Computed values

Compound  Symmetry  Case  Method  Result
trigonal BaLaZn2Ga2  P-3m1, no. 164  -  SevenNet-l3i5 (machine-learned potential)  lowest optical phonon at the zone centre (negative if imaginary) 46.55 cm⁻¹
orthorhombic indium oxychloride  Pmmn, no. 59  -  rev-vdW-DF2  lowest optical phonon at the zone centre (negative if imaginary) 75.00 cm⁻¹; mean lattice thermal conductivity at 300 K 7.177 W/(m K); mean lattice thermal conductivity at 300 K with a single isotope of each element 7.250 W/(m K)
In2AlBi3  Cm  on the lattice of In2AlSb3  PBEsol  lowest optical phonon at the zone centre (negative if imaginary) 23.37 cm⁻¹
trigonal Nb2TeSe3  P3m1, no. 156  -  r²SCAN+D3(BJ)  lowest optical phonon at the zone centre (negative if imaginary) 25.14 cm⁻¹
monoclinic HgTl2PbBr4  C2/m, no. 12  -  r2SCAN  lowest optical phonon at the zone centre (negative if imaginary) 17.73 cm⁻¹; mean electronic relative permittivity 5.230; long-wavelength refractive index (mean over directions) 2.287
monoclinic HfZrS4  P2/m, no. 10  ε = -3% along [010], all other strain components zero  HSE06+D3  lowest optical phonon at the zone centre (negative if imaginary) 16.09 cm⁻¹
tetragonal LaZn4Si3  P4/mmm, no. 123  -  PET-OMat-S (machine-learned potential)  lowest optical phonon at the zone centre (negative if imaginary) 57.83 cm⁻¹
orthorhombic Al4NAs3  Amm2, no. 38  biaxial ε_∥ = +1%, (010) plane  HSE06  lowest optical phonon at the zone centre (negative if imaginary) -78.93 cm⁻¹